DFT results

With DFT-PBEsol, we obtain for Mn3CoSi (space group No. 198) a minimum optical phonon frequency ω_min at the Γ point (imaginary modes negative) of 63.12 1/cm.

Calculations on BaOsF6 (space group No. 166) with DFT-PBEsol yield a minimum optical phonon frequency ω_min at the Γ point (imaginary modes negative) of -28.70 1/cm.

Calculations on Ca3Mg4Y2 (space group No. 164) with PET-OMAD-S (machine-learned potential) yield a minimum optical phonon frequency ω_min at the Γ point (imaginary modes negative) of 69.13 1/cm.

With PET-MAD-S 1.6 (machine-learned potential), we obtain for Ba2Ca3Ag2 (space group No. 12) (remark: doubtful: it relaxed to a cell whose proportions differ from the given one's by over 8%) a minimum optical phonon frequency ω_min at the Γ point (imaginary modes negative) of 52.31 1/cm.

With PET-OMat-S (machine-learned potential), we obtain for TaW4Ir5 (space group No. 123) a minimum optical phonon frequency ω_min at the Γ point (imaginary modes negative) of 48.07 1/cm.

Calculations on diindium pentatelluride (space group No. 12) with PET-OMAD-S+D3(BJ) (machine-learned potential) yield a minimum optical phonon frequency ω_min at the Γ point (imaginary modes negative) of 35.67 1/cm.

Calculations on Cs2PbZn2S4 (space group C2/m) with MACE-MPA-0 (machine-learned potential) yield a minimum optical phonon frequency ω_min at the Γ point (imaginary modes negative) of 33.35 1/cm.

With DFT-PBEsol, we obtain for SrScAgSSe2 (space group No. 63) a minimum optical phonon frequency ω_min at the Γ point (imaginary modes negative) of 41.06 1/cm.